DFT results

r2SCAN+rVV10 gives a shorted capacitor of wurtzite Al0.67Sc0.33N (0001) on Pt(111) and under Ti-ended TiN(111) (8 cation planes thick, ordered alloy with zigzag chains of the rarer cation, fcc Pt and rock-salt TiN strained to fit the film, abrupt single-domain model, polarized away from the top interface, at the interface that the polarization points away from) (remark: not checked against measurements; the top electrode is strained by up to 5.6%) an areal density of contacts from the film's N to the electrode's Ti of 25.3 per nm², a shortest length of contacts from the film's N to the electrode's Ti of 2.20 Å, a mean length of contacts from the film's N to the electrode's Ti of 2.30 Å, an areal density of contacts from the film's Al to the electrode's Ti of 14.5 per nm², a shortest length of contacts from the film's Al to the electrode's Ti of 2.64 Å and a mean length of contacts from the film's Al to the electrode's Ti of 2.87 Å.
r2SCAN predicts that InGaZnO$_4$ (R3m) containing 3.1×10²¹ cm⁻³ of Sb_In defects (25% of In sites) (crystal with separate Ga and Zn layers, neutral dopants in a periodic supercell, undoped r2SCAN lattice parameters, without SOC) (remark: not checked against measurements) has a calculated mean energy of the impurity band in the gap (above the valence band edge) of 1.57 eV, a calculated bottom of the impurity band in the gap (above the valence band edge) of 0.64 eV, a calculated top of the impurity band in the gap (above the valence band edge) of 1.85 eV, a filling of the impurity band in the gap of 100 %, a share on Sb of the impurity band in the gap of 31 % and a share on Sb's neighbors of the impurity band in the gap of 56 %.
LAK on r2SCAN geometries gives an O atom (bonded to 2 In and 1 Zn; to 3 In and 1 Zn without the defect; 3.00 Å from the defect) at an O vacancy holding one H (charge +1; as H on metal; the missing O was bonded to 3 In; nearest metals In at 2.1 Å, In at 2.3 Å, In at 2.4 Å, In at 2.9 Å and Zn at 3.2 Å) in amorphous In-Ga-Zn-O (In:Ga:Zn = 10:1:1) (remark: such values missed their lab check; a learned potential made the glass) a quadrupole coupling C_Q of ¹⁷O of 3.94 MHz.
transition-state theory on ωB97M-V//PBE0-D3(BJ) gives the gas-phase reaction V(OEt)4 + H2O → V(OH)(OEt)3 + EtOH (remark: not checked against measurements; the barrier from the reactants' complex may be much higher) a log10 of the rate per molecule in s⁻¹ under 100 Pa of the co-reactant (200 °C) of -0.9, a log10 of the rate per molecule in s⁻¹ under 100 Pa of the co-reactant (300 °C) of -0.5 and a log10 of the rate per molecule in s⁻¹ under 100 Pa of the co-reactant (400 °C) of -0.2.
rev-vdW-DF2//r2SCAN+rVV10 gives the reaction O-H* + GaMe3 → O-GaMe2* + CH4 (GaMe3 = trimethylgallium) at a full inhibitor layer of aniline (bound by aniline + OH* → C6H6N* + H2O; 4.5 per nm²), less one molecule per cell, on amorphous Al2O3 with 7.2 OH per nm² (1.11 nm² cell) (remark: not checked against measurements; a higher saddle may lie on the way; one patch of a glass that a learned potential made; the slab has a lower form) a transition-state energy (relative to the separated reactants) of 0.51 eV, an activation barrier (from the adsorbed state) of 1.28 eV and a shift of the transition-state energy by the inhibitor (inhibited less uninhibited surface, each at its best site) of 1.18 eV.
RPBE//rev-vdW-DF2 predicts that the reaction cyclo[CH(SiI3)CHCHCHCH]* → (Cp)* + SiI3* on Si-terminated NiSi2(111) (remark: not checked against measurements) has a reaction energy (each species adsorbed separately) of -0.36 eV.
LAK on r2SCAN geometries predicts that an In atom (neighbours O at 2.09, 2.14, 2.17, 2.20 and 2.39 Å; nearest metal Ga at 3.08 Å; 3.12 Å from the defect) at interstitial H (charge +1; as a hydroxyl; nearest metals Ga at 2.5 Å, Ga at 2.5 Å, In at 2.6 Å, Ga at 2.7 Å and In at 3.1 Å) in amorphous In-Ga-Zn-O (In:Ga:Zn = 2:2:1) (remark: such values missed their lab check, which had only other elements; a learned potential made the glass) has a quadrupole coupling C_Q of ¹¹⁵In of 266 MHz and a field-gradient asymmetry η of 0.54.
r2SCAN gives an O vacancy with added 2 F near the interface of amorphous HfO2 on amorphous SiO2 (1.2 Å into the amorphous HfO2 from interface 1) (remark: one site in one model; a nearby site is lower; a lower state of another sort isn't counted; a lower structure may be missing; includes a wider rearrangement of the stack; not checked against measurements) a passivation reaction energy (negative if exothermic) exchanging atoms with F2 molecules (Fermi level at mid-gap of amorphous HfO2) of -9.22 eV and a passivation reaction energy (negative if exothermic) from 2 HF, releasing H2 (Fermi level at mid-gap of amorphous HfO2) of -3.58 eV.
r2SCAN gives an O atom (bonded to 2 Ga and 1 Zn; 2.90 Å from the defect) at an O vacancy holding two H (charge 0; as two H on metals; the missing O was bonded to 2 Ga and 1 Zn; nearest metals Zn at 1.7 Å, Ga at 2.0 Å, Ga at 2.7 Å, Zn at 2.8 Å and Zn at 3.5 Å) in low-density amorphous structure of InGaZnO$_4$ at 5.24 grams per cubic centimetre (remark: such values missed their lab check; a learned potential made the glass; includes a lasting rearrangement of the glass) a quadrupole coupling C_Q of ¹⁷O of -5.10 MHz and a field-gradient asymmetry η of 0.72.
RPBE predicts that chromium incorporated on the scandium sublattice in L12 scandium trialuminide (remark: not checked against measurements) has a relaxation volume of -7.9 Å³, a local moment on the solute of 2.8 μB, a change in the total moment from the defect of 2.8 μB, a slope of the formation energy with tensile biaxial strain in the (001) plane of 64 meV/% and a slope of the formation energy with tensile strain under uniaxial stress along [100] of 26 meV/%.
rev-vdW-DF2//r2SCAN+rVV10 predicts that the reaction HfCl4 → HfCl4* (between the inhibitors) at a full inhibitor layer of ethanol (bound by EtOH → C2H5O* + ½ H2; 5.7 per nm²) on bare ruthenium(0001) (surface cell area 1.57 nm²) (remark: not checked against measurements; the inhibitors move aside, over an unknown barrier) has a reaction energy (from the separated reactants to the adsorbed products) of -1.60 eV.
r2SCAN ΔSCF on r2SCAN+rVV10 geometries predicts that a C atom (in C13H17HfO4; bonded to O and 3 C) of the adsorbed product of the step O-Hf(MeCp)2(OMe)* + O3 → O-Hf(MeCp)(OMe)(MeCpO3)* (earlier: Hf(MeCp)2Me(OMe) binds at O-H and loses Me as CH4) on SiO$_2$(101) (α-cristobalite, single SiOH: 4.9 nm⁻²) (adsorption density 0.61 nm⁻²) (remark: its lab check passed, but had no case like this; the product may have lower forms) has a core-level C 1s binding energy (from the vacuum level of the adsorbate-free surface, calibrated to one measured line) of 292.11 eV.
HSE06 gives silver at a substitutional site in Si (silicon) (ground-state configuration in each charge state) (remark: the spin is unsure; it may have changed its form) a transition level above the valence band top at +1% strain under uniaxial stress along [110] in the most favourable orientation (0/-1) of 0.627 eV.
PBE0-D3(BJ)//ωB97X-D3(BJ) gives the gas-phase dissociative ionization e⁻ + HfCl4(py) → HfCl4 + pyridine⁺ + 2 e⁻ (py: pyridine) (remark: not checked against measurements) a thermochemical threshold energy at 0 K of 9.93 eV.
rev-vdW-DF2 gives the reaction Ru(CH3C(O)CC(CH3)O)(acac)* → Ru(acac)* + CH3C(O)CC(CH3)O* on Al-terminated RuAl(100) (acac: acetylacetonate) (remark: this method missed its lab check; the barrier may be far too high, as the path may not begin at the reactant's lowest pose) an activation barrier from the adsorbed reactant of 2.57 eV.
r2SCAN+rVV10 predicts that a free-standing (101) film of 5 cation layers cut from tetragonal (P42/nmc) ZrO2 (indexed on a 3.6 × 3.6 × 5.2 Å cell, with 6 H2O taken up on each face per 45 Å² cell) (remark: not checked against measurements) has an energy relative to the bulk monoclinic (P21/c) phase and free H2O at 0 K of -184.7 meV per cation and an energy of the crystal that it was cut from relative to the bulk monoclinic (P21/c) phase of 60.9 meV per cation.
ωB97M-V/SMD//B3LYP-D4 gives Si–O bond cleavage by H$_3$PO$_4$ in the low-k organosilicate cluster model Si(CH$_3$)(OH)$_2$-OH in aqueous solution (associative attack at 1 molar etchant, with 3 more water molecules included explicitly) (remark: this method missed its lab check; the change with temperature is unreliable) a Gibbs energy barrier at 80 °C (largest rise from the reactants or any minimum reached first) of 86.6 kJ/mol, a log10 of the Eyring rate per bond in s⁻¹ (80 °C, 1 mol/L of etchant) of 0.1, a Gibbs energy barrier at 160 °C (largest rise from the reactants or any minimum reached first) of 103.6 kJ/mol and a log10 of the Eyring rate per bond in s⁻¹ (160 °C, 1 mol/L of etchant) of 0.5.
PBE0-D3(BJ)//ωB97X-D3(BJ) predicts that gaseous BeF2 (name: beryllium difluoride) (remark: not checked against measurements; the ion is at best metastable) has an adiabatic electron affinity of 0.09 eV and an anion vertical detachment energy of 0.70 eV.
optB88-vdW//rev-vdW-DF2 gives SiBrI adsorbed on Si-terminated hexagonal MoSi2(10-11) (remark: the same calculation in rev-vdW-DF2 missed its lab check; the surface itself rearranges; some starts fell apart, so it may be short-lived) a formation energy (against HBr(g), SiH4(g), HI(g) and H2(g)) of -2.78 eV.
r2SCAN predicts that tetragonal (P42/nmc) Hf0.5Zr0.5O2 with Al on 6.25% of the cation sites, Ge on 3.12% of the cation sites and compensating vacancies on 1.56% of the O sites (stress-free, one quasi-random Zr15Hf14Al2GeO63 cell) (remark: the same calculation in r2SCAN+rVV10 missed its lab check; the tetragonal cell is distorted, and is tetragonal only on average) has a mean static permittivity (at fixed strain) of 29.4, a lowest principal static permittivity (at fixed strain) of 19.7, a middle principal static permittivity (at fixed strain) of 33.6 and a highest principal static permittivity (at fixed strain) of 34.7.
scalar-relativistic MP2 gives a single gas-phase pair of neutral Rh and Pt atoms (zero of energy at infinitely separated atoms, lowest electronic state obtained) (remark: not checked against measurements; lacks spin-orbit coupling, which matters here) an interaction energy (1.8 Å apart) of 0.997 eV, an interaction energy (2 Å apart) of -1.847 eV and an interaction energy (2.2 Å apart) of -3.274 eV.
transition-state theory on rev-vdW-DF2//r2SCAN+rVV10 (no better than guessing on published processes) predicts that the initial uptake of bis(cyclopentadienyl)dimethylhafnium after the inhibitor butanal (100 Pa; a layer with a one-molecule gap in each cell wherever it stays) on clean W(110) vs. a-Si$_3$N$_4$ bearing 4.3 NH$_2$/nm² and 4.3 NH/nm² (gas-phase precursor at a pressure of 10 Pa) (remark: this method missed its lab check on sticking probabilities; first steps on ideal surfaces, not a film's selectivity; one patch of a glass that a learned potential made; the slab has a lower form; this approach missed its lab check on selectivity; uptake on W(110) is rough) has a log10 of the uptake rate on W(110) over that on Si3N4 (150 °C) of 5.7 and a log10 of the uptake rate on W(110) over that on Si3N4 (250 °C) of 4.7.
r2SCAN+rVV10 on rescaled r2SCAN geometries gives the V_Ni–H complex in NiSi (nickel monosilicide) (space group Pnma, #62) (remark: not checked against measurements) a log10 of the vacancies per host atom needed to trap half of the H (100 °C) of -5.1, a log10 of the vacancies per host atom needed to trap half of the H (400 °C) of -3.1 and a log10 of the vacancies per host atom needed to trap half of the H (800 °C) of -2.2.
rev-vdW-DF2//r2SCAN+rVV10 predicts that the etch step *TiF2 + HF(g) → *TiF2-F + H (on 1 O) (HF splitting its H-F bond; once the site has reacted with 2 HF) on pristine TiO$_2$-terminated (001) facet of SrTiO$_3$ in its tetragonal phase (1.21 nm² supercell) (remark: not checked against measurements; the reference surface relaxed to a lower form) has an adsorption energy before reaction (negative if bound) of -0.45 eV.
PBE0-D3(BJ)//ωB97X-D3(BJ) gives the gas-phase ion-pair formation e⁻ + ZnMe(OCH2CF3) → ZnMe⁺ + OCH2CF3⁻ + e⁻ (remark: not checked against measurements) a thermochemical threshold energy at 0 K of 8.75 eV.
RPBE//rev-vdW-DF2 predicts that Ir(EtCp)(cod) adsorbed on Ir(111) precovered with 7.4 O per nm² (1.61 nm² cell, cod: 1,5-cyclooctadiene) (remark: the same calculation in rev-vdW-DF2 missed its lab check on clean surfaces; includes a transfer of charge that depends on the cell, and is probably overstated; it binds differently on the clean surface) has a change in adsorption energy from the clean surface (positive if weaker) of 0.05 eV.
r2SCAN predicts that an O atom (bonded to 2 In and 2 Ga; 3.00 Å from the defect) at an O vacancy (charge +2; the missing O was bonded to 2 In and 1 Ga; nearest metals In at 2.1 Å, Ga at 2.4 Å, In at 2.8 Å, In at 3.1 Å and In at 3.5 Å) in amorphous In-Ga oxide (In:Ga = 3:1) (remark: such values missed their lab check; a learned potential made the glass; includes a lasting rearrangement of the glass) has a quadrupole coupling C_Q of ¹⁷O of 2.60 MHz and a field-gradient asymmetry η of 0.18.
HSE06+rVV10 on r2SCAN+rVV10 geometries gives Sn single atom + V_S(top) + V_S(bottom), nearest pair, in free-standing 1T-ZrS$_2$ monolayer (remark: the same calculation in r2SCAN+rVV10 missed its lab check; may not be converged; the empty opening is metastable) an energy relative to the free atom (at the transition state for passing through) of -2.69 eV and an energy relative to an adatom on the pristine sheet (at the transition state for passing through) of -0.36 eV.
r2SCAN+rVV10 predicts that Ge-doped Pca21 ZrO$_2$, 6.25% of cation sites, with (010)-layered dopants occupying adjacent cation planes in sequence (stress-free conditions, Zr$_{30}$Ge$_2$O$_{64}$ computational cell, concerted polarization reversal of the whole cell via the tetragonal state) (remark: this method missed its lab check; the path passes a structure below both polar states; real films switch at far lower fields) has an intrinsic coercive field from the path's steepest slope (forward) of 10.6 MV/cm and an intrinsic coercive field from the path's steepest slope (backward) of 10.5 MV/cm.
rev-vdW-DF2 gives P on Se's site in free-standing monolayer SnSe (puckered) a most stable charge with Fermi level in mid gap of -1 e.
r2SCAN predicts that the bcc Mo(110) / 4 atomic planes of bcc Ta(110) / CsCl-type NiAl(110) junction (stacking sequence from the bottom, 6:6:4 surface-cell match, coherency strain at most 2.4%, relative azimuthal rotation of close-packed rows between neighbours 0° then 16°) (remark: an idealized interface; a layer is distorted or partly rebuilt) has an interlayer spacing (between the lower Mo and the Ta) of 2.26 Å and a shortest Mo-Ta distance (between the lower Mo and the Ta) of 2.74 Å.
ωB97M(2) with measured sublimation enthalpies predicts that Mo(C$_6$H$_6$)(CO)$_3$ (g) + 6 HCOOH (g) = Mo (s) + 15 CO (g) + 9 H$_2$ (g) (remark: the same calculation in ωB97M-V missed its lab check) has a reaction enthalpy at 298 K of 10.22 eV.